{"compound": "pristine β-Ga2O3(010)", "system": "surface Ga atom (bonded to 5 O, and to O of the adsorbate; 1.6 Å below the adsorbate-free surface's top heavy atom) beside intact adsorbed HCOOH, 0.73 nm⁻² coverage", "method": "r²SCAN on r²SCAN+rVV10 geometries", "remark": "the surface is metastable, as it has a lower form; at best metastable, as a reacted form is lower; a bond of the surface opens", "Q_Bader of Ga (ground state) [e]": 1.98, "Q_Bader of Ga (final state, incl. core-hole charge) [e]": 2.37}